1. LiF₂H (space group #166), +1% biaxial strain in the (0001) plane: GGA-PBE volume per atom 8.9 Å^3/atom
2. ScGe₂SbTe₅ (space group #156): rVV10 bulk modulus B 42 GPa
3. Zn₂CdMgO₄ (space group #156), P3m1 order with 30% unlike pairs: r²SCAN (remark: doubtful: it includes the strain energy of another functional's geometry) ΔHf -1.81 eV atom⁻¹
4. ReW₃S₆Se₂ (space group #156): vdW-DF mean density of states in a window of roughly ±0.4 eV centred on EF 0.228 states/eV per atom